Calculated properties

DFT-HSE06 run on h-BN (P63/mmc), boron–nitrogen complex (B_{N}–N_{B}), at the measured lattice, charge -1, spin 1/2, about C1 symmetry, nucleus: B with 2 N at 1.38 to 1.47 Å and 1 B at 1.60 Å, 1.6 Å from the atom with the most spin (remark: this charge is never the stable one; in a test radical the isotropic part was over 25% off the all-electron value) finished: smallest-magnitude principal value of the ¹¹B hyperfine tensor = -20.9 MHz, middle ¹¹B hyperfine tensor eigenvalue (ordered by magnitude) = -22.4 MHz, boron-11 HFC principal value (largest in magnitude) = 27.8 MHz, core-polarization contribution to the ¹¹B isotropic hyperfine coupling constant = -21.7 MHz